TASK run on an O vacancy with added N near the interface of amorphous La2O3 on amorphous SiO2, 0.5 Å into the amorphous La2O3 from interface 1 (remark: one site in one model; one charge is only metastable; the glass itself may hold the carrier; includes a wider rearrangement of the stack; the same calculation in HSE06 missed its lab check) finished: transition level above valence band of amorphous La2O3 (+3/+2) = -0.45 eV